monoclinic SnAg5 [C2] | DFT (PBEsol) | volume 17.6 Å³/atom